{"compound": "In2S3", "space_group": "R-3", "method": "DFT-r2SCAN", "specific heat capacity at constant volume cV (T = 298 K) [J/g·K]": 0.354}
{"compound": "sodalite-type Sr4Al6O12Te", "system": "p-type transport", "method": "HSE06 + SOC", "remark": "The holes are so heavy that they may hop rather than move in bands, which the calculation assumes", "S at carrier concentration 1e+18 cm⁻³ and T = 900 K [μV K⁻¹]": 785, "S at carrier concentration 1e+19 cm⁻³ and T = 900 K [μV K⁻¹]": 586, "S at carrier concentration 1e+20 cm⁻³ and T = 900 K [μV K⁻¹]": 387, "S at carrier concentration 1e+21 cm⁻³ and T = 900 K [μV K⁻¹]": 180}
{"compound": "Cu2HgGeSe2S2", "space_group": "C2", "system": "electrons", "method": "r2SCAN + SOC", "remark": "The undoped crystal's own electrons and holes change the coefficient by 10 μV/K or more up to 10¹⁸ per cm³ at 300 K, up to 10¹⁹ at 600 K and up to 10¹⁹ at 900 K, and the second set's often at heavier doping and lower temperature too. Those values hang on the gap, and on giving electrons and holes the same relaxation time. r2SCAN usually makes a gap too narrow. HSE06 gives these bands a gap of 0.74 eV", "peak thermoelectric power factor per relaxation time at room temperature [×10¹⁰ W/(m K² s)]": 2.7, "peak thermoelectric power factor per relaxation time at 600 K [×10¹⁰ W/(m K² s)]": 9.4, "peak thermoelectric power factor per relaxation time at 900 K [×10¹⁰ W/(m K² s)]": 19}
{"compound": "CuMoO4", "space_group": "P-1", "system": "temperature: 300 K", "method": "DFT-r2SCAN", "lattice heat conductivity [W m-1 K-1]": 5.4, "lattice thermal conductivity κl in the absence of isotopic disorder [W m-1 K-1]": 5.5, "κph with boundary scattering for 100 nm grains [W m-1 K-1]": 4.0, "lattice contribution to the thermal diffusivity [mm²/s]": 2.1, "volumetric specific heat at constant volume [MJ/(m³ K)]": 2.56, "heat-capacity-weighted anharmonic phonon linewidth as a percentage of frequency": 2.1}
{"compound": "Hf2ZrGeO8", "space_group": "I-42m", "method": "DFT-r2SCAN", "Hf c-axis RMS displacement at 298 K [Å]": 0.069, "square root of the mean-square displacement (MSD) of Hf along an axis normal to c at 298 K [Å]": 0.066, "Zr c-axis RMS displacement at 298 K [Å]": 0.057, "square root of the mean-square displacement (MSD) of Zr along an axis normal to c at 298 K [Å]": 0.066, "Ge c-axis RMS displacement at 298 K [Å]": 0.063, "square root of the mean-square displacement (MSD) of Ge along an axis normal to c at 298 K [Å]": 0.063}
{"compound": "Pb3TiO5", "space_group": "P2_1", "system": "n-type conduction", "method": "r2SCAN + SOC", "S at carrier concentration 1e+18 cm⁻³ and T = 300 K [μV K⁻¹]": -605, "S at carrier concentration 1e+19 cm⁻³ and T = 300 K [μV K⁻¹]": -408, "S at carrier concentration 1e+20 cm⁻³ and T = 300 K [μV K⁻¹]": -222, "S at carrier concentration 1e+21 cm⁻³ and T = 300 K [μV K⁻¹]": -65}
{"compound": "NaLiB4O7", "space_group": "Fdd2", "method": "DFT-r2SCAN", "remark": "signs depend on the cell's orientation", "SHG coefficient d33 [pm/V]": 0.35, "SHG coefficient d31 [pm/V]": -0.23, "SHG coefficient d32 [pm/V]": -0.09}
{"compound": "YCrIrO6", "space_group": "P-31c", "method": "r2SCAN+U", "remark": "without LO-TO splitting", "ω_max(Γ) [cm^-1]": 717}